DFT results

Sc3Au2Al3Zn in Cm by PBEsol (remark: doubtful: the cell and its end members may not have kept one structure) → energy relative to the composition-weighted average of Sc3Au2Zn4 and Sc3Au2Al4 in their C2/m forms -14.09 meV/atom